{"compound": "monoclinic RhGaSe3", "space_group": "P2_1/m", "system": "nanosheet, 1-layer-thick film", "method": "LDA", "ionization potential [eV]": 5.68}
{"compound": "(100) tetragonal In2Ga3P5 surface", "space_group": "I-4m2", "system": "film thickness 4.0 Å", "method": "optB88-vdW", "ionization potential [eV]": 5.55}
{"compound": "(11-20) trigonal InGaAlAs3 surface", "space_group": "P3m1", "system": "film thickness 6.2 Å", "method": "SCAN", "ionization potential [eV]": 5.33}
{"compound": "(010) orthorhombic RaAg2SnS4 surface", "space_group": "I222", "system": "film thickness 14.5 Å", "method": "HSE12s", "ionization potential [eV]": 6.14}
{"compound": "LiTl2TiCl6", "system": "(10-10) film, about 12 Å thick (on the ordered crystal's own axes), with I for the outermost Cl", "method": "r2SCAN", "ionization potential [eV]": 4.92}
{"compound": "(010) monoclinic BaCuSbSe3 surface", "space_group": "P2_1/m", "system": "film thickness 4.1 Å", "method": "HISS", "ionization potential [eV]": 5.06}
{"compound": "(10-10) trigonal GaAl2N3 surface", "space_group": "P31m", "system": "film thickness 14.1 Å", "method": "EV93", "ionization potential [eV]": 5.31}
{"compound": "(010) monoclinic Rb5H3Cl2 surface", "space_group": "C2/m", "system": "film thickness 8.7 Å", "method": "PBEsol", "remark": "doubtful: the cells may differ in a second way, such as a distortion that only some of them made, so their differences needn't come from the stated change", "ionization potential [eV]": 3.55}
{"compound": "(11-20) hexagonal RbZnP surface", "space_group": "P-6m2", "system": "film thickness 10.1 Å", "method": "HISS+SOC", "ionization potential [eV]": 3.93}
{"compound": "(100) monoclinic HfTiS4 surface", "space_group": "P2_1", "system": "film thickness 11.6 Å", "method": "HSE06", "ionization potential [eV]": 6.64}
{"compound": "InAlS3", "system": "P_{S} (site 1 of 3) in a sheet, 1/24 substitution", "method": "HISS", "remark": "doubtful", "ionization potential [eV]": 7.38}
{"compound": "(10-10) hexagonal Na3Ba3As2Bi surface", "space_group": "P-62m", "system": "film thickness 21.2 Å", "method": "r2SCAN", "ionization potential [eV]": 2.20}
{"compound": "NdTeCl", "system": "(001) film, about 8 Å thick, with S for the outermost Te", "method": "PBEsol+SOC", "ionization potential [eV]": 5.52}
{"compound": "(11-20) rhombohedral NaAcTe2 surface", "space_group": "R-3m", "system": "film thickness 9.4 Å", "method": "r²SCAN-L", "ionization potential [eV]": 4.53}
{"compound": "Mg2Cd3S5", "space_group": "Imm2", "system": "(100) surface, 8.1 Å film", "method": "r2SCAN", "ionization potential [eV]": 6.49}
{"compound": "(110) monoclinic Bi2Ti2O7 surface", "space_group": "C2/m", "system": "film thickness 11.2 Å", "method": "HSE06", "ionization potential [eV]": 6.89}
{"compound": "orthorhombic SbAsTe3", "space_group": "Pnma", "system": "nanosheet, 3 layers thick", "method": "r²SCAN+D3(BJ)", "ionization potential [eV]": 4.88}
{"compound": "RbCu2I3", "space_group": "Pnma", "system": "(001) surface, 16.6 Å film", "method": "PBEsol", "ionization potential [eV]": 5.14}
{"compound": "Ga2BN3", "space_group": "Imm2", "system": "(100) surface, 4.4 Å film", "method": "vdW-DF2", "ionization potential [eV]": 5.62}
{"compound": "(010) monoclinic LiSeAsS surface", "space_group": "Cm", "system": "film thickness 10.6 Å", "method": "HSEsol", "ionization potential [eV]": 5.57}
{"compound": "(110) tetragonal Hg2SeTe surface", "space_group": "I-42d", "system": "film thickness 6.7 Å", "method": "LDA", "ionization potential [eV]": 5.30}
{"compound": "ScI3", "space_group": "R-3", "system": "sheet, 3 layers", "method": "r²SCAN+D3(BJ)", "ionization potential [eV]": 6.50}
{"compound": "WSSe", "space_group": "Pmma", "system": "sheet, 4 layers", "method": "rVV10", "ionization potential [eV]": 5.10}
{"compound": "InVO4", "system": "(001) thin film, ~7 Å thick", "method": "mTASK", "ionization potential [eV]": 6.37}
{"compound": "InSb3Se6", "space_group": "P21/m", "system": "(010) surface, 6.1 Å film", "method": "PBEsol", "ionization potential [eV]": 4.67}
{"compound": "CuAl2AsSe2", "space_group": "I-4m2", "system": "(100) surface, 9.9 Å film", "method": "HSE12", "ionization potential [eV]": 4.88}
{"compound": "monoclinic SbAsO3", "space_group": "P2_1/c", "system": "nanosheet, 3 layers thick", "method": "r²SCAN+D3(BJ)", "ionization potential [eV]": 6.01}
{"compound": "(110) cubic LaAuSn surface", "space_group": "F-43m", "system": "film thickness 4.9 Å", "method": "PBEsol", "ionization potential [eV]": 3.24}
{"compound": "InGa2BAs4", "space_group": "R3m", "system": "(11-20) surface, 7.8 Å film", "method": "PBEsol", "ionization potential [eV]": 4.90}
{"compound": "(001) cubic PtN2 surface", "space_group": "Pa-3", "system": "film thickness 7.2 Å", "method": "HLE17", "ionization potential [eV]": 6.30}
{"compound": "(11-20) trigonal CsNaPH surface", "space_group": "P3m1", "system": "film thickness 15.2 Å", "method": "PBEsol", "ionization potential [eV]": 2.92}
{"compound": "(010) monoclinic InAl3As3Sb surface", "space_group": "Cm", "system": "film thickness 8.3 Å", "method": "r2SCAN", "ionization potential [eV]": 5.43}